{"compound": "Na5N3Cl4", "space_group": "R-3m", "method": "DFT (r2SCAN)", "self-trapped hole (STH) binding energy [eV]": 0.89, "ε_STH − ε_VBM [eV]": 1.92}
{"compound": "TaNaO3", "space_group": "R3c", "method": "DFT (r2SCAN)", "self-trapped hole (STH) binding energy [eV]": 0.62, "ε_STH − ε_VBM [eV]": 1.86}
{"compound": "TaTlF6", "space_group": "R-3", "method": "DFT (r2SCAN)", "self-trapped hole (STH) binding energy [eV]": 1.37, "ε_STH − ε_VBM [eV]": 3.26}
{"compound": "AlHF2", "space_group": "Cc", "method": "DFT (r2SCAN)", "self-trapped hole (STH) binding energy [eV]": 1.36, "ε_STH − ε_VBM [eV]": 4.26}
{"compound": "Ag2BaCl4", "space_group": "I422", "method": "DFT (r2SCAN)", "self-trapped hole (STH) binding energy [eV]": 0.69, "ε_STH − ε_VBM [eV]": 1.63, "hole polaron hopping barrier [eV]": 0.13}
{"compound": "KRb2CsF4", "space_group": "P4/mmm", "method": "DFT (r2SCAN)", "self-trapped hole (STH) binding energy [eV]": 0.95, "ε_STH − ε_VBM [eV]": 2.57}
{"compound": "orthorhombic AlLuO3", "method": "DFT (r2SCAN)", "self-trapped hole (STH) binding energy [eV]": 0.47, "ε_STH − ε_VBM [eV]": 1.71}
{"compound": "Zn4B6O13", "space_group": "I-43m", "method": "DFT (r2SCAN)", "self-trapped hole (STH) binding energy [eV]": 0.63, "ε_STH − ε_VBM [eV]": 1.78}
{"compound": "Al2YLaO6", "space_group": "Pmn21", "method": "DFT (r2SCAN)", "self-trapped hole (STH) binding energy [eV]": 0.50, "ε_STH − ε_VBM [eV]": 1.45}
{"compound": "ZrPbLi2F8", "space_group": "I-4", "method": "DFT (r2SCAN)", "self-trapped hole (STH) binding energy [eV]": 1.62, "ε_STH − ε_VBM [eV]": 3.53}
{"compound": "Li4NaCl5", "space_group": "R-3m", "method": "DFT (r2SCAN)", "self-trapped hole (STH) binding energy [eV]": 1.12, "ε_STH − ε_VBM [eV]": 3.67}
{"compound": "scheelite-type WPbO4", "space_group": "I41/a", "method": "DFT (r2SCAN)", "self-trapped hole (STH) binding energy [eV]": 0.27, "ε_STH − ε_VBM [eV]": 1.02}